Computed values

crystal & symmetry & method & work function [eV] \\
\hline
SnFe$_{9}$(120) slab & P4/m, no. 83 & DFT-r2SCAN & 3.92 \\
FeMn$_{2}$N$_{3}$(116) slab & I4/mmm, no. 139 & DFT-r2SCAN & 4.05 \\